Calculations on tetragonal AgGa₂SbTe₂ (#119) (on the lattice of AgGa2AsTe2) with rMGGAC yield a calculated energy gap of 0.86 eV.

Calculations on hexagonal HfZr₂ (#191) with SevenNet-0 (machine-learned potential) (remark: without LO-TO splitting) yield a highest phonon wavenumber at q = 0 (without LO–TO splitting) of 109 1/cm.